According to r2SCAN, the tetragonal Ho₂Au₂Sn (001) surface [No. 136] (Au termination above Sn and, on the other side, 2 Ho termination above Au) has a mean surface energy of 1.38 J/m² and a mean tensile surface stress averaged over directions of 0.6 N/m.